Crystal & Symmetry & System & Functional & Result \\
\hline
lutetium monogermanide & No. 11 & - & PET-OMat-S (machine-learned potential) & mean atomic volume 21.5 Å3/atom \\
Y$_2$RuAgC & No. 123 & Cu$_{\mathrm{Ag}}$ defect, 1 in 6 & PBEsol & density of states N(E) averaged over approximately E$_F$ ± 0.4 eV 0.460 states/eV per atom \\
NbIrIn & P-62m & - & PET-OMat-S (machine-learned potential) & K$_0$ 181 GPa \\
MgCd$_5$HgTe$_7$ & No. 1 & I$_{\mathrm{Te}}$ defect (site 5 of 7), 1 in 14 & PBEsol & ΔE$_{sub}$ 0.47 eV \\
Cu$_3$Sn(11-20) slab & No. 194 & 8.2 Å film & r2SCAN & specific surface energy 1.15 J/m² \\
Sr$_2$Cu$_3$O$_5$ & No. 65 & Ca$_{\mathrm{Sr}}$ defect, 1 in 8 & HISS & density of states N(E) averaged over approximately E$_F$ ± 0.4 eV 0.205 states/eV per atom \\
Mn$_3$Ga$_4$ & No. 166 & - & HISS & density of states N(E) averaged over approximately E$_F$ ± 0.2 eV 0.231 states/eV per atom; spin polarisation in the vicinity of the Fermi level -6.98 %; maximum local spin moment 3.961 Bohr magnetons \\
Hf$_4$Zn$_5$GaAl$_6$ & No. 8 & far pair & r2SCAN & d$_{min}$(Ga–Ga) 4.918 Å \\